Formula; System; Theory; Remark; Transition-state Mo–O bond length for the bond being broken [Å]; Magnitude of the imaginary vibrational wavenumber at the saddle point, slab kept rigid [1/cm]; net charge on the adsorbate at the saddle point (Bader partitioning) [e]; Change in forward activation energy on including zero-point energy [eV]
MoO2Br2(ads) → MoOBr2(ads) + O(ads) on Mo(321) at a CH3 precoverage of 7.2 nm⁻²; 1.11 nm² cell; rev-vdW-DF2; "the barrier may be too high, as the path starts above the reactants' lowest state; the layer rearranges into a higher form than its reference, and a lower one may exist; the search may have missed a lower arrangement of the layer"; 2.43; 62; -2.34; -0.02